Simulation summary

Ti3VB4 in Pm, +2% biaxial strain in the (001) plane
functional: PET-MAD-S 1.6 (machine-learned potential)
volume: 11 Å³/atom